crystal  case  functional  remark  unrelaxed charge transition level (+2 → +1, initial-state geometry) with respect to the valence band top of Si [eV]  structural relaxation energy after vertical charging, q = +2 to q = +1 [eV]  ΔQ (+2/+1) [amu^½ Å]
oxygen vacancy (V_O) in the vicinity of the SiO$_{2}$/Si(111) interface  at a depth of 1.0 Å in amorphous SiO$_{2}$ from interface 2, 2-fold coordinated by Si  HSE06  one site in one model; one charge is only metastable; not converged with the cell's size; this method missed its lab check  0.19  0.25  2.4